Computed values

SrBi2O(BO3)2 (P63/m) by r2SCAN+rVV10 => rate of change of the band gap with pressure 24.1 meV/GPa, computed change in band gap per unit volumetric strain -1.98 eV, computed derivative of the smallest direct gap with respect to ln V -1.93 eV, bulk modulus B 82.2 GPa
BiSbAs (#8) by r2SCAN+rVV10 => spectral reflectance R(λ) at 450 nm 74 %, spectral reflectance R(λ) at 550 nm 68 %, spectral reflectance R(λ) at 633 nm 65 %, spectral reflectance R(λ) at 650 nm 65 %
KTlPu2Cl8 (#10) by r2SCAN+rVV10 => local magnetic moment on Pu 4.79 Bohr magnetons
NiIr3O6 (#10) by r2SCAN+U => computed VBM–CBM gap 0.00 eV